[HSE06 hybrid DFT] AlAs, interstitial titanium: shortest Ti–Al bond length, q = +2 = 2.65 Å, shortest Ti–Al bond length, q = +1 = 2.61 Å